Computed values

chalcopyrite-type CuPN₂ was studied in DFT (r2SCAN), where its in-plane (ab) electron effective mass equals 0.37 m_0 and its electron effective mass along the c axis equals 0.58 m_0.
K₂CeMgTe₄ (potassium cerium magnesium telluride) (space group P2/m, #10) was studied in r2SCAN+rVV10, where its b-axis electron effective mass equals 16 m_0.
Within r2SCAN+U+rVV10, Ni(CH₃O₂N₂)₂·2H₂O (space group C2/c, #15) is found to have an electron effective mass m_e* along the a direction of 17 m_0 and a b-axis electron effective mass of 33 m_0.
CuPtTeO₆ (space group C2/c, #15) was studied in DFT (r2SCAN), where its b-axis electron effective mass equals 2.9 m_0, its m_e* at 12° from the (100) plane normal equals 3.9 m_0 and its effective electron mass at 12° to the c direction equals 5.6 m_0.
Zr₂ON₂ (space group P1, #1) was studied in DFT (r2SCAN), where its conduction-band effective mass 23° off the ac-plane normal equals 0.67 m_0, its electron effective mass in a direction tilted 8 degrees from the a axis equals 0.71 m_0 and its electron effective mass along a direction 8° from the reciprocal axis c* equals 0.79 m_0.
Mn₃OF₈ (space group Cc, #9) was studied in r2SCAN+U, where its electron effective mass m_e* at 16° to [10−1] equals 2.3 m_0, its electron effective mass m_e* at 9° to [101] equals 6.6 m_0 and its b-axis electron effective mass equals 7.5 m_0.
Within DFT (r2SCAN), CsLaCuO3 (space group C2/m) is found to have a b-axis electron effective mass of 0.65 m_0 and a m_e* at 2° from the (100) plane normal of 20 m_0.
Within r2SCAN+rVV10, C21H12OS2 (space group P2/c) is found to have a b-axis electron effective mass of 0.89 m_0 and an electron effective mass along the c axis of 2.0 m_0.
LaYO₃ (lanthanum yttrium oxide) (space group Ibca, #73) was studied in DFT (r2SCAN), where its electron effective mass along the c axis equals 0.63 m_0, its electron effective mass m_e* along the a direction equals 0.64 m_0 and its b-axis electron effective mass equals 0.65 m_0.
PtSiSb (space group Pbca) was studied in DFT (r2SCAN), where its electron effective mass m_e* along the a direction equals 0.39 m_0, its b-axis electron effective mass equals 0.71 m_0 and its electron effective mass along the c axis equals 1.5 m_0.
K₆Te₂Se (space group Immm, #71) was studied in r2SCAN+rVV10, where its b-axis electron effective mass equals 0.32 m_0, its electron effective mass along the c axis equals 0.33 m_0 and its electron effective mass m_e* along the a direction equals 0.33 m_0.
Within r2SCAN+U, BaSrFe₄O₈ (barium strontium iron oxide) (space group Imm2, #44) is found to have an electron effective mass m_e* along the a direction of 12 m_0 and an electron effective mass along the c axis of 13 m_0.